DFT results

triclinic Na4NiO4 (P-1) | r2SCAN+U | ρ: 2.95 g/cm3 | formation energy ΔE_cp relative to the most competing phases: 52 meV per atom
monoclinic Ba2Mo3O10 (C2/m) | r2SCANh | ρ: 5.95 g/cm3 | formation energy ΔE_cp relative to the most competing phases: 94 meV per atom